Simulation summary

Crystal, Symmetry, Method, Remark, Formation enthalpy [eV/atom]
KNbS2, P-6m2, DFT (PBEsol), -, -1.3
ScPtNiSn, F-43m, RPA@r2SCAN, -, -0.8
Pb4SeS2Te, Cmmm, hybrid DFT (HSE06), -, -0.5
Sc4InN5, Immm, DFT-LDA, -, -1.8
Ag2GaBSeS3, P1, DFT (PBEsol), -, -0.4
YHfN, P-6m2, DFT (PBEsol), -, -1.1
TiRhAs, F-43m, SCAN+rVV10, -, -1.1
NbPt2Al, P4/mmm, r2SCAN+rVV10, -, -0.9
GaRh3, I4/mmm, DFT-LDA, -, -0.3
CuPdAu7, P312, hybrid DFT (HSE06), -, -0.1
LuInC3N6, R3, r2SCAN+SOC, -, -0.4
Zn2Cd2SSe2Te, Cm, optB88-vdW, doubtful: it includes the strain energy of another functional's geometry, -0.6
Ta2WN3, Amm2, DFT (PBEsol), -, -1.0
LiClF, I4/mmm, DFT (PBEsol), -, -1.8
Au5AgAl, P4/mmm, hybrid DFT (HSE06), doubtful: it includes the strain energy of another functional's geometry, -0.1
InGa2PSb2, P3m1, PET-MAD-S 1.6 (machine-learned potential), -, -0.2
TiZn5, Cmmm, DFT-LDA, doubtful: it includes the strain energy of another functional's geometry, -0.1
CuHfP2, P4/nmm, MS-B86bl, -, -0.7
Na2BiH, I4mm, DFT-LDA, -, -0.2
TlHCl, I4/mmm, WC, -, -0.6
Y6Cr2InN3, C2/m, DFT (PBEsol), not the ground state, -0.7
Ta2CrRh9, P-3m1, DFT (PBEsol), -, -0.4
Sn2AsI, R-3m, DFT (PBEsol), -, -0.3
HfPtGe2, P4/nmm, DFT (PBEsol), -, -0.6
BaNiCuSi, P63mc, revTPSS, doubtful: it includes the strain energy of another functional's geometry, -0.3
Al2BiAsTe4, P2/m, DFT (r2SCAN), -, 0.0
AcZn2PN4, I-42m, DFT (PBEsol), -, -0.7
Mg2HgZn3O6, P3m1, AM05, doubtful: it includes the strain energy of another functional's geometry, -1.5
PbGe2Si5, P3m1, DFT-LDA, -, 0.1
CaGaAlSe4, Cmcm, r2SCAN+rVV10, -, -1.2
Cd2MgS2Te, P3m1, DFT (r2SCAN), -, -0.9
RbCdYF6, P312, SevenNet-0 (machine-learned potential), -, -3.1